## ZnCu2GeSTe3 (Cm), Hg substitutional on Zn, on 1 of 4 sublattice sites
r²SCAN+D3(BJ)-ATM results
DOS within ~0.4 eV of EF: 0.114 states/eV per atom